DFT results

Formula, Symmetry, Theory, Remark, B/G, v_l [km s⁻¹], Shear wave velocity [km s⁻¹], Average speed of sound [km s⁻¹], Debye temperature [K], "κ_L,min [W/mK]"
TiCrGe, P-62m, DFT (r2SCAN), "metallic, and in good metals electrons carry most of the heat", 1.37, 6.12, 3.72, 4.11, 495, 1.2